First-principles data

Formula  Space group  Case  Theory  Remark  Result  lab value
cadmium tin oxide Cd2SnO4  R-3  (10-10) face  r2SCAN  perhaps lowered by a distortion  surface formation energy 0.77 J/m²  -
NbMn2Ni9 intermetallic  P4/mmm  (001) face  r2SCAN  -  surface formation energy 2.34 J/m²  -
pyrochlore Lu2V2O7  -  -  r2SCANh  -  calculated minimum direct energy gap 1.56 eV; density 7.77 g cm⁻³; energy relative to the most stable decomposition products 39 meV/atom  -
HfW2 intermetallic  I4/mmm  -  r2SCAN  -  net magnetization 0.00 Bohr magnetons per atom  -
CdInGaTe4  I-4  -  r2SCAN  -  net magnetization 0.00 Bohr magnetons per atom  -
ZrGe  Pnma  (210) surface  r2SCAN  -  adsorption energy of intact H2 (r²SCAN) -0.33 eV  -
Sc3SbSe2  C2/c  -  r2SCAN+rVV10  100% if the elements aren't told apart  Wulff area fraction of the main facet family 67 %  -
Mg2GaSbN4  Pmn2_1  -  r2SCAN  -  calculated E_gap 1.86 eV  -
distorted-rutile NbO2  I4_1/a  point defect Be_{i}  r2SCAN  -  relaxation volume Ω_rel of an interstitial beryllium atom 6.0 Å3; net spin moment change of the simulation cell after inserting one beryllium atom 0.00 μ_B  -
ScGeTe3  R-3  (0001) face  r2SCAN+rVV10  -  surface formation energy 0.14 J/m²  -
iron titanium sulfide FeTi4S8  C2/m  -  r2SCAN  -  K_0 60 GPa  -
CuZn2GaS4  I-42m  -  HSE06  -  calculated E_gap 2.63 eV  -
V  Pm-3n  spin polarization neglected  r2SCAN+rVV10  -  calculated E_gap 0.00 eV  V (phase not stated): band gap = 0 eV (metallic, no gap)
orthorhombic In2W3O12  -  (100) face  r2SCAN  -  surface formation energy 0.44 J/m²  -
TaV3C  Pnma  (203) surface  r2SCAN  -  vacuum work function 4.09 eV  -
TiTaRe2 intermetallic  Fm-3m  (210) face  r2SCAN  -  vacuum work function 4.22 eV  -